DFT results

Crystal  Space group  Case  Method  Remark  Bandgap at the r2SCAN peak stress [eV]
Si  Fd3̄m, #227  tensile axis [100], superimposed isotropic tension held at 2 GPa, remaining stresses relaxed, with the hydrostatically expanded crystal as the stress and strain reference  HSE06 on r2SCAN geometries  on a coarse k-mesh that may miss the band edges  0.00